{"compound": "Pt6AuCu5", "space_group": "Immm, no. 71", "method": "MACE-MPA-0 (machine-learned potential)", "volume [Å3/atom]": 14.4}
{"compound": "K2CdGeSe4", "space_group": "I-42m", "method": "PBEsol", "lowest ω_opt(Γ) (< 0 if imaginary) [cm^-1]": 56.92}
{"compound": "In2Sb4S8ClF", "space_group": "Cm, no. 8", "method": "PBE0", "calculated band-gap energy [eV]": 2.74}
{"compound": "In3AlO6", "space_group": "R-3", "system": "Cd substituting for Al (site 1 of 2), 1 in 4", "method": "HSE06", "total spin magnetic moment of the cell [Bohr magnetons]": 1, "max. atomic spin moment m_s [Bohr magnetons]": 0.110}
{"compound": "La3YSb4", "space_group": "Cmmm, no. 65", "system": "neutral He at an interstitial site, 32-atom cell, from the pure elements", "method": "PBEsol", "formation energy E_f [eV]": 1.23}
{"compound": "La6NO5", "space_group": "C2/m, no. 12", "method": "PBEsol", "volume [Å3/atom]": 16.8}
{"compound": "TaW2Mo", "space_group": "Fm-3m", "system": "neutral W vacancy, 32-atom cell, from the pure elements", "method": "r2SCAN+rVV10", "remark": "doubtful: it includes the strain energy of another functional's geometry", "formation energy E_f [eV]": 3.82}
{"compound": "FeCo2Al3", "space_group": "P4/mmm, no. 123", "system": "(101) facet, 8.0 Å film", "method": "PBEsol", "workfunction [eV]": 4.27}